First-principles data

compound & space group & functional & intrinsic resistivity at 300 K [μΩ cm] \\
\hline
LaNi2Ir3 & P6/mmm & DFT-r2SCAN & 24.5 \\
PrRu2Si2 & I4/mmm & DFT-r2SCAN & 14.4 \\
MoBe$_2$ & Fd$\bar{3}$m & DFT-PBEsol & 18.0 \\